First-principles data

At the HSE06 level, triclinic C5H11F4N2P [P-1, no. 2] shows a calculated direct gap E_g^dir of 5.01 eV and a calculated band-gap energy (incl. SOC) of 5.01 eV.